We ran DFT-r2SCAN on an O atom (bonded to 1 In and 3 Zn; 3.53 Å from the defect) at an O vacancy holding one H (charge -1; as H on metal; the missing O was bonded to 3 In and 1 Zn; nearest metals Zn at 1.6 Å, In at 2.0 Å, In at 2.3 Å, In at 2.5 Å and Ga at 3.6 Å) in amorphous InGaZnO4 (a-InGaZnO4) (remark: not checked against measurements; a learned potential made the glass; metals trap two of the electrons, and in HSE06 such forms are almost never as stable as charge +1; without the cell's charged background, about 0.2 eV higher per unit of positive charge; with the core hole its sign may differ) and found that its initial-state ΔBE(O 1s) vs. the O mean in the defect-free film is -0.25 eV and its ΔEB(O 1s, initial state) with respect to the same site in the defect-free cell is -0.14 eV.